We ran HSE06 on r2SCAN geometries on a Zn atom (bonded to 4 O; 2.20 Å from the defect) at an O vacancy (charge 0; the missing O was bonded to 3 In and 1 Zn; nearest metals In at 1.3 Å, In at 2.1 Å, Zn at 2.2 Å, In at 2.9 Å and Ga at 3.0 Å) in a-InGaZnO4 (remark: such values missed their lab check; a learned potential made the glass) and found that its zinc-67 quadrupolar coupling C_Q is -18.3 MHz.